First-principles data

aqueous cleavage of the Si-O bond of Si(CH3)(OH)2-OSiH3 (a cluster model of a low-k organosilicate) by H2O2 (keeping its O-O bond), 3 further explicit waters, etchant at 1 mol/L, associative path
functional: LC-ωPBE-D3(BJ)/SMD//B3LYP-D4
remark: this method missed its lab check
Gibbs energy of the reactant complex relative to the separated reactants (25 °C): 22.2 kJ/mol
Gibbs energy of the first intermediate relative to the separated reactants (adduct, 25 °C): 104.0 kJ/mol
Gibbs energy of the second intermediate relative to the separated reactants (adduct, 25 °C): 85.8 kJ/mol
Gibbs energy of the third transition state relative to the separated reactants (Si-O breaks, 25 °C): 89.0 kJ/mol
Gibbs energy of the product complex relative to the separated reactants (25 °C): 47.1 kJ/mol

aqueous cleavage of the In-O bond of In(OH)2(H2O)-OSn(OH)3 (a cluster model of an oxide of In, Ga, Zn or Sn, such as IGZO or ITO) by water, 3 further explicit waters, in pure water, hydrolysis
functional: LC-ωPBE-D3(BJ)/SMD//B3LYP-D4
remark: this method missed its lab check; includes the metal's uptake of water; the metal may hold too few waters; forms with a further bridge, which can be much lower, were left out
Gibbs energy of the reactant complex relative to the separated reactants (25 °C): -91.2 kJ/mol
Gibbs energy of the transition state relative to the separated reactants (In-O breaks, 25 °C): -44.5 kJ/mol
Gibbs energy of the product complex relative to the separated reactants (25 °C): -68.7 kJ/mol

Si-Si oxidation step for Si in NH3/H2O2/H2O solution (cluster model: SiH(SiH3)(OH)-SiH3), 3 further explicit waters, etchant at 1 mol/L, its parts already together, multistep oxidation
functional: LC-ωPBE-D3(BJ)/SMD//B3LYP-D4
remark: this method missed its lab check
Gibbs energy of the reactant complex relative to the separated reactants (25 °C): 18.8 kJ/mol
Gibbs energy of the first transition state relative to the separated reactants (Si-O forms and H transfer, 25 °C): 40.5 kJ/mol
Gibbs energy of the intermediate relative to the separated reactants (adduct, 25 °C): 28.2 kJ/mol
Gibbs energy of the second transition state relative to the separated reactants (Si-O forms, Si-Si breaks, O-O breaks and H transfer, 25 °C): 68.5 kJ/mol
Gibbs energy of the product complex relative to the separated reactants (25 °C): -496.9 kJ/mol

aqueous H2O2/HF oxidation of the Si-H bond, with Si(OSiH3)(SiH3)2-H as a cluster model of the native oxide of silicon, 3 further explicit waters, etchant at 1 mol/L, its parts already together, multistep oxidation
functional: ωB97M-V/SMD//B3LYP-D4
remark: this method missed its lab check
Gibbs energy of the reactant complex relative to the separated reactants (25 °C): 27.8 kJ/mol
Gibbs energy of the first transition state relative to the separated reactants (Si-O forms and 3 H transfers, 25 °C): 78.7 kJ/mol
Gibbs energy of the intermediate relative to the separated reactants (adduct, 25 °C): 76.9 kJ/mol
Gibbs energy of the second transition state relative to the separated reactants (H-O forms, Si-H breaks, O-O breaks and H transfer, 25 °C): 115.1 kJ/mol
Gibbs energy of the product complex relative to the separated reactants (25 °C): -417.9 kJ/mol

water attack on cluster-modeled SiCN (SiF3-N(CH3)SiH3) with Si-N bond rupture in aqueous solution, 3 further explicit waters, in pure water, associative path
functional: ωB97M-V/C-PCM//B3LYP-D4
remark: this method missed its lab check
Gibbs energy of the reactant complex relative to the separated reactants (25 °C): 27.7 kJ/mol
Gibbs energy of the first transition state relative to the separated reactants (Si-O forms, 25 °C): 42.4 kJ/mol
Gibbs energy of the first intermediate relative to the separated reactants (adduct, 25 °C): 19.9 kJ/mol
Gibbs energy of the second transition state relative to the separated reactants (H transfer, 25 °C): 60.4 kJ/mol
Gibbs energy of the second intermediate relative to the separated reactants (adduct, 25 °C): -19.7 kJ/mol
Gibbs energy of the product complex relative to the separated reactants (25 °C): -62.2 kJ/mol

Si–Si bond scission by NH2O⁻ in water for the silicon model cluster SiF3–SiH3, 3 further explicit waters, etchant at 1 mol/L, associative path
functional: LC-ωPBE-D3(BJ)/SMD//B3LYP-D4
remark: this method missed its lab check
Gibbs energy of the reactant complex relative to the separated reactants (25 °C): 40.7 kJ/mol
Gibbs energy of the first intermediate relative to the separated reactants (adduct, 25 °C): -43.8 kJ/mol
Gibbs energy of the second transition state relative to the separated reactants (Si-O forms and H transfer, 25 °C): -18.8 kJ/mol
Gibbs energy of the second intermediate relative to the separated reactants (adduct, 25 °C): -64.9 kJ/mol
Gibbs energy of the third transition state relative to the separated reactants (Si-N breaks, 25 °C): -44.8 kJ/mol
Gibbs energy of the third intermediate relative to the separated reactants (adduct, 25 °C): -80.1 kJ/mol

splitting of the Mo–N bond of MoO2(OH)-NHMoO2OH (a molecular model of the oxidised surface of molybdenum nitride) on reaction with HF in water, 3 further explicit waters, etchant at 1 mol/L, a path on which the metal first binds the new group
functional: PBE0-D3(BJ)/SMD//B3LYP-D4
remark: this method missed its lab check; includes the metal's uptake of water; the metal may hold too few waters; forms with a further bridge, which can be much lower, were left out
Gibbs energy of the reactant complex relative to the separated reactants (25 °C): 9.4 kJ/mol
Gibbs energy of the first transition state relative to the separated reactants (Mo-F forms and H transfer, 25 °C): 14.6 kJ/mol
Gibbs energy of the intermediate relative to the separated reactants (with the bond whole and a new group other than water on the metal, 25 °C): -25.3 kJ/mol
Gibbs energy of the second transition state relative to the separated reactants (Mo-N breaks, 25 °C): -10.4 kJ/mol
Gibbs energy of the product complex relative to the separated reactants (25 °C): -78.8 kJ/mol

acid hydrolysis of the Si–N bond in the silicon nitride cluster model SiF3-N(SiH3)2 by H3O⁺ in aqueous solution, 1 further explicit water, etchant at 1 mol/L, associative path
functional: ωB97M-V/C-PCM//B3LYP-D4
remark: this method missed its lab check; with so few waters the separated reactants lie too high, so the etchant seems too reactive
Gibbs energy of the reactant complex relative to the separated reactants (25 °C): 42.9 kJ/mol
Gibbs energy of the first transition state relative to the separated reactants (Si-O forms, 25 °C): 101.6 kJ/mol
Gibbs energy of the first intermediate relative to the separated reactants (adduct, 25 °C): 87.5 kJ/mol
Gibbs energy of the second transition state relative to the separated reactants (H transfer, 25 °C): 93.5 kJ/mol
Gibbs energy of the second intermediate relative to the separated reactants (adduct, 25 °C): 31.1 kJ/mol
Gibbs energy of the third transition state relative to the separated reactants (Si-N breaks and H transfer, 25 °C): 58.6 kJ/mol

F⁻-induced Ge-Si bond rupture with NH4⁺ present in the GeH(OH)2-SiH3 cluster model of SiGe in aqueous media, 3 further explicit waters, etchant at 1 mol/L, its parts already together, associative path
functional: LC-ωPBE-D3(BJ)/SMD//B3LYP-D4
remark: this method missed its lab check
Gibbs energy of the reactant complex relative to the separated reactants (25 °C): 19.5 kJ/mol
Gibbs energy of the first transition state relative to the separated reactants (Ge-F forms, 25 °C): 43.5 kJ/mol
Gibbs energy of the first intermediate relative to the separated reactants (adduct, 25 °C): 33.6 kJ/mol
Gibbs energy of the second transition state relative to the separated reactants (Ge-Si breaks, 25 °C): 155.0 kJ/mol
Gibbs energy of the second intermediate relative to the separated reactants (with the bond broken and a new group on the center, 25 °C): 140.9 kJ/mol
Gibbs energy of the third transition state relative to the separated reactants (H transfer, 25 °C): 144.2 kJ/mol

aqueous cleavage of the Sn-O bond of Sn(CH3)(OH)2-OSn(OH)2CH3 (a cluster model of a tin-oxo resist) by HF2⁻ with NH4⁺, 3 further explicit waters, etchant at 1 mol/L, its parts already together, a path on which the metal first binds the new group
functional: PBE0-D3(BJ)/SMD//B3LYP-D4
remark: this method missed its lab check; includes the metal's uptake of water; the metal may hold too few waters; forms with a further bridge, which can be much lower, were left out
Gibbs energy of the reactant complex relative to the separated reactants (25 °C): -14.8 kJ/mol
Gibbs energy of the first transition state relative to the separated reactants (Sn-F forms, 25 °C): -0.3 kJ/mol
Gibbs energy of the second transition state relative to the separated reactants (Sn-F forms, 25 °C): -10.0 kJ/mol
Gibbs energy of the second intermediate relative to the separated reactants (with the bond whole and a new group other than water on the metal, 25 °C): -51.1 kJ/mol
Gibbs energy of the third transition state relative to the separated reactants (2 H transfers, 25 °C): -23.3 kJ/mol

the aqueous cleavage of the Si-Ge bond of SiH2(GeH3)-GeH3 (a cluster model of SiGe) by HF with acetic acid, 3 further explicit waters, etchant at 1 mol/L, its parts already together, associative path
functional: ωB97M-V/C-PCM//B3LYP-D4
remark: this method missed its lab check
Gibbs energy of the reactant complex relative to the separated reactants (25 °C): 41.0 kJ/mol

the aqueous cleavage of the W-O bond of WO2(OH)-OWO2OH (a cluster model of WO3) by F⁻, no further explicit waters, etchant at 1 mol/L, a path on which the metal first binds the new group
functional: PBE0-D3(BJ)/SMD//B3LYP-D4
remark: this method missed its lab check; includes the metal's uptake of water; the metal may hold too few waters; with so few waters the separated reactants lie too high, so the etchant seems too reactive; forms with a further bridge, which can be much lower, were left out
Gibbs energy of the reactant complex relative to the separated reactants (25 °C): -95.9 kJ/mol
Gibbs energy of the first transition state relative to the separated reactants (W-F forms and H transfer, 25 °C): -83.6 kJ/mol
Gibbs energy of the intermediate relative to the separated reactants (with the bond whole and a new group other than water on the metal, 25 °C): -114.7 kJ/mol
Gibbs energy of the second transition state relative to the separated reactants (W-O breaks and H transfer, 25 °C): -88.6 kJ/mol
Gibbs energy of the product complex relative to the separated reactants (25 °C): -95.9 kJ/mol

cleavage of the Si-N bond in Si(NHSiH3)F2-NHSiH3 (Si3N4 cluster model) by aqueous HF in the presence of HCl, 3 further explicit waters, etchant at 1 mol/L, its parts already together, associative path
functional: r2SCAN-D4/SMD//B3LYP-D4
remark: this method missed its lab check
Gibbs energy of the reactant complex relative to the separated reactants (25 °C): 25.0 kJ/mol
Gibbs energy of the first transition state relative to the separated reactants (Si-F forms and H transfer, 25 °C): 39.4 kJ/mol
Gibbs energy of the first intermediate relative to the separated reactants (adduct, 25 °C): -15.6 kJ/mol
Gibbs energy of the second intermediate relative to the separated reactants (adduct, 25 °C): -15.1 kJ/mol
Gibbs energy of the second transition state relative to the separated reactants (2 H transfers, 25 °C): -6.2 kJ/mol
Gibbs energy of the third intermediate relative to the separated reactants (adduct, 25 °C): -11.4 kJ/mol

Si(OH)2F–OSi(OH)3 + H3O⁺(aq) (Si–O acid hydrolysis, SiO2 cluster model), 1 further explicit water, etchant at 1 mol/L, associative path
functional: ωB97M-V/SMD//B3LYP-D4
remark: this method missed its lab check; with so few waters the separated reactants lie too high, so the etchant seems too reactive
Gibbs energy of the reactant complex relative to the separated reactants (25 °C): 29.3 kJ/mol
Gibbs energy of the first transition state relative to the separated reactants (Si-O forms, 25 °C): 60.5 kJ/mol
Gibbs energy of the first intermediate relative to the separated reactants (adduct, 25 °C): 59.4 kJ/mol
Gibbs energy of the second transition state relative to the separated reactants (H transfer, 25 °C): 88.7 kJ/mol
Gibbs energy of the second intermediate relative to the separated reactants (adduct, 25 °C): 86.9 kJ/mol
Gibbs energy of the third transition state relative to the separated reactants (H transfer, 25 °C): 88.8 kJ/mol

attack of HF2⁻, accompanied by NH4⁺, that cleaves the Si–O bond of Si(OSiH3)2(OH)-OH (a molecular model of SiO2) in water, 3 further explicit waters, etchant at 1 mol/L, its parts already together, associative path
functional: ωB97M-V/C-PCM//B3LYP-D4
remark: this method missed its lab check
Gibbs energy of the reactant complex relative to the separated reactants (25 °C): 15.3 kJ/mol
Gibbs energy of the first transition state relative to the separated reactants (Si-F forms, 25 °C): 55.2 kJ/mol
Gibbs energy of the first intermediate relative to the separated reactants (adduct, 25 °C): 39.0 kJ/mol
Gibbs energy of the second transition state relative to the separated reactants (H transfer, 25 °C): 64.3 kJ/mol
Gibbs energy of the second intermediate relative to the separated reactants (adduct, 25 °C): 36.6 kJ/mol
Gibbs energy of the third intermediate relative to the separated reactants (adduct, 25 °C): 34.7 kJ/mol

Ge wet-etch step modeled by Ge-Ge cleavage of the Ge(OH)2F-GeH3 cluster with F⁻(aq), 3 further explicit waters, etchant at 1 mol/L, associative path
functional: r2SCAN-D4/SMD//B3LYP-D4
remark: this method missed its lab check
Gibbs energy of the reactant complex relative to the separated reactants (25 °C): 7.4 kJ/mol
Gibbs energy of the first transition state relative to the separated reactants (Ge-O forms and H transfer, 25 °C): 92.7 kJ/mol
Gibbs energy of the first intermediate relative to the separated reactants (adduct, 25 °C): 26.9 kJ/mol
Gibbs energy of the second transition state relative to the separated reactants (Ge-F forms, 25 °C): 100.3 kJ/mol
Gibbs energy of the second intermediate relative to the separated reactants (adduct, 25 °C): 51.5 kJ/mol
Gibbs energy of the third transition state relative to the separated reactants (Ge-Ge breaks, 25 °C): 129.0 kJ/mol

aqueous-phase scission of the germanium–oxygen bond in Ge(OH)3-OGe(OH)3 (a molecular model for GeO2) by H3PO4, 2 further explicit waters, etchant at 1 mol/L, associative path
functional: PBE0-D3(BJ)/SMD//B3LYP-D4
remark: this method missed its lab check
Gibbs energy of the reactant complex relative to the separated reactants (25 °C): -5.8 kJ/mol
Gibbs energy of the first transition state relative to the separated reactants (Ge-O forms, 25 °C): 21.2 kJ/mol
Gibbs energy of the first intermediate relative to the separated reactants (adduct, 25 °C): 12.8 kJ/mol
Gibbs energy of the second transition state relative to the separated reactants (H transfer, 25 °C): 28.5 kJ/mol
Gibbs energy of the second intermediate relative to the separated reactants (adduct, 25 °C): 22.1 kJ/mol
Gibbs energy of the third transition state relative to the separated reactants (Ge-O breaks, 25 °C): 25.0 kJ/mol

MoO2(OH)-NHMoO2OH + OH⁻ reaction in water (Mo–N cleavage, cluster model of an oxidized Mo nitride surface), 3 further explicit waters, etchant at 1 mol/L, hydrolysis
functional: r2SCAN-D4/SMD//B3LYP-D4
remark: this method missed its lab check; includes the metal's uptake of water; the metal may hold too few waters; forms with a further bridge, which can be much lower, were left out
Gibbs energy of the reactant complex relative to the separated reactants (25 °C): -93.1 kJ/mol
Gibbs energy of the transition state relative to the separated reactants (Mo-N breaks, 25 °C): -91.4 kJ/mol
Gibbs energy of the product complex relative to the separated reactants (25 °C): -165.9 kJ/mol

In–O bond scission in aqueous In(OH)2(H2O)-OIn(OH)2(H2O), a molecular model of In2O3, by H2O with the aid of NH3, 3 further explicit waters, etchant at 1 mol/L, hydrolysis
functional: LC-ωPBE-D3(BJ)/SMD//B3LYP-D4
remark: this method missed its lab check; includes the metal's uptake of water; the metal may hold too few waters; forms with a further bridge, which can be much lower, were left out
Gibbs energy of the reactant complex relative to the separated reactants (25 °C): -48.8 kJ/mol
Gibbs energy of the product complex relative to the separated reactants (25 °C): -16.9 kJ/mol